DFT results

Within PBEsol against the same structure relaxed again, AlPO$_4$ (aluminium phosphate) in I4/m, tetragonal (compare: structure) is found to have a PBEsol total energy minus that of the lower structure in the attempt's report of 273 meV/atom.
Within r2SCAN, FeCoAl4 in F222 is found to have a net magnetization of 0.2 μ_B/atom.
Within r2SCAN, CoIr2S4 in Fd-3m is found to have an atomic volume of 17 Å³ per atom.
Na$_6$Cd$_2$O$_8$ in R3m, rhombohedral was studied in r2SCAN+rVV10, where its incompressibility equals 67 GPa.
TiPtEuTe$_5$ in Cm, monoclinic was studied in r2SCAN, where its theoretical density equals 6.70 g/cm³, its signed distance to the hull of all other phases (positive above) equals 50 meV/atom, its E$_{coh}$ per atom equals 3.90 eV/atom and its DOS(E$_F$) equals 0.49 per eV per atom.
Ti$_7$K$_7$SbTe$_{13}$ in P1, triclinic was studied in r2SCAN (remark: the magnetic order is undecided), where its largest site-resolved magnetic moment equals 0.95 μB and its magnetization equals 0.08 T.
WTaAuTe$_5$ in P6$_3$mc, hexagonal was studied in r2SCAN+rVV10, where its atomic volume equals 26 Å³ per atom.
Within r2SCAN+rVV10, In$_2$BiYO$_6$ in P2$_1$/m, monoclinic is found to have a formation energy per atom of -2.2 eV/atom.
Within r2SCAN+rVV10, Sc3TiMnP5 in P3m1 (remark: the magnetic order is undecided) is found to have a net magnetization of 0.0 μ_B/atom.
Within r2SCAN+U, HgNiO2 in R-3m is found to have a largest site-resolved magnetic moment of 1.69 μB, a magnetization of 0.00 T and a ferromagnetic stabilization energy relative to the lowest competing magnetic order of -14.3 meV per magnetic atom.
Within r2SCAN, TiScN$_2$ in R$\bar{3}$m, rhombohedral is found to have a net magnetization of 0.0 μ_B/atom.
Within r2SCAN+rVV10, InFeBiTe$_4$ in Pc, monoclinic is found to have a net magnetization of 0.0 μ_B/atom.